Computed values

Q: What does MS-PBEl give for PtNb₄ (space group Fmmm)?
A: The atomic volume is 17.2 Å^3/atom.

Task: estimate the SevenNet-0 (machine-learned potential) result for Ba₃OS₂ (space group P3̄m1).
Answer: ΔHf -2.21 eV atom⁻¹

Task: estimate the GGA-PBEsol result for GaFrO₂ (space group I4̄2d) ((001) plane strained biaxially by -2.4%).
Answer: atomic volume 17.9 Å^3/atom

Q: What does GGA-PBEsol give for Sr₂SbBr (space group R3̄m)?
A: The incompressibility is 25 GPa.

Q: What does MACE-MPA-0 (machine-learned potential) give for InAuZr₄N₂ (space group P6̄m2)?
A: The elastic stiffness constant C44 is 60.94 GPa, the Hill-averaged Poisson ratio is 0.317, the aggregate compressional wave velocity VP is 5.192 km s⁻¹, the speed of sound (shear waves, polycrystal) is 2.687 km s⁻¹ and the elastic Debye temperature θD is 347.3 K.

Task: estimate the r²SCAN result for InSc₂N₃ (space group P3̄m1).
Answer: ΔHf -1.44 eV atom⁻¹

Q: What does r²SCAN give for Ag₃Ti (space group P6₃/mmc) (+2% biaxial strain in (0001), no Poisson relaxation) (remark: doubtful; without LO-TO splitting)?
A: The highest phonon wavenumber at q = 0 (without LO–TO splitting) is 193 1/cm.

Q: What does GGA-PBEsol give for AgSrO₂ (space group C2/m) (+1.2% strain applied along the [001] axis)?
A: The lowest q = 0 optical phonon frequency ν_opt (minus sign if imaginary) is 65.76 1/cm.

In experiments on NbTe2 (C2/m), the band gap is 0 eV (a metal, no gap).
Task: estimate the HSE result for 1T-niobium ditelluride.
Answer: computed band gap 0.00 eV

Q: What does LDA give for Se₅S₃ (space group P1) (4 GPa)?
A: The atomic volume is 21.5 Å^3/atom.

Task: estimate the r²SCAN result for magnesium boron nitride (Mg₃BN₃) (space group P4/mmm) (+2.4% strain along the [001] axis, no transverse cell relaxation).
Answer: strain energy 5.205 meV atom⁻¹ and stress along the uniaxial loading direction (positive for tension) 6.386 GPa

Q: What does HSE12 give for Sn₂Pb₄S₂Te₃Se (space group C2)?
A: The atomic volume is 30.6 Å^3/atom.